Compound  Symmetry  Case  Method  Distance from Sr to O (the 3 nearest O) [Å]  Stretching force constant between Sr and O (the 3 nearest O) [eV/Å²]  Distance from Sr to O (the 4th nearest O) [Å]  Stretching force constant between Sr and O (the 4th nearest O) [eV/Å²]
wurtzite ZnO  P63mc  Sr on Zn's site, neutral  DFT-HSE06  2.28  7.3  2.33  5.8